Crystal & System & Theory & Remark & Result \\
\hline
the reaction RuOF4* → RuOF3* + F* on Ru(0001) precovered with 11.8 H per nm² & 1.02 nm² cell & RPBE//rev-vdW-DF2 & the top lies below the separated reactants or products & reaction barrier measured from the adsorbed reactant -0.03 eV; ETS − E(gas-phase reactant) -1.30 eV; transition-state destabilisation relative to the clean surface, both energies referenced to the gas (positive = less stable) 1.54 eV \\
reaction Ir(C2H4)2(Cp)* → Ir(C2H4)2* + (Cp)* on Ir(211) precovered with 7.7 O per nm² & 1.82 nm² surface supercell & RPBE//rev-vdW-DF2 & the barrier may be too high, as the path starts above the reactants' lowest state; a lower path may have been missed; DFT didn't follow the whole path & reaction barrier measured from the adsorbed reactant 1.78 eV \\